Task: estimate the r²SCAN molecular dynamics result for the recoil ejection of MoCl3 from the surface of monolayer MoS₂ decorated with Cl at 2.9 per nm² (E_recoil = 1.534 eV applied to MoCl₃ as a whole along the outward surface normal, 2 Mo-S surface bonds, Mo 2.06 Å below the topmost atom, 1.40 nm² cell, 0 K, single trajectory, desorbing fragment = kicked atoms and any ligands dragged along, minus those lost).
Answer: greatest force pulling the departing fragment back 1.67 eV/Å and rise of the departing fragment at the peak restoring force 0.46 Å

Q: What does r²SCAN molecular dynamics give for the recoil ejection of Si from the surface of α-cristobalite SiO2(101) with 4.9 F per nm², then modified (O replaced by 2 F: 0.6 per nm²) (kick along the outward normal to the Si atom and not to its ligands, which has 2 Si-O and 2 Si-F bonds to the surface or its ligands and lies 1.00 Å below the highest atom, 1.63 nm² cell at 0 K, one trajectory after a recoil of 20.26 eV, the departing fragment being the kicked atoms with any ligands that hung on them, less any that have broken away)?
A: The greatest force pulling the departing fragment back is 7.98 eV/Å and the rise of the departing fragment at the peak restoring force is 0.32 Å.